Simulation summary

r²SCAN+rVV10 run on C₁₄H₁₉BO₄ in P2₁ finished: mean atoms-in-molecules (AIM) charge on C = 0.14 e, mean atoms-in-molecules (AIM) charge on H = 0.04 e, mean atoms-in-molecules (AIM) charge on B = 2.28 e, mean atoms-in-molecules (AIM) charge on O = -1.27 e
r²SCAN run on NOY₂ in C2/c finished: bulk elastic modulus = 165 GPa